Calculated properties

[r2SCAN] 6H-perovskite Ba3LuRu2O9: m_e* in the ab plane = 6.9 m₀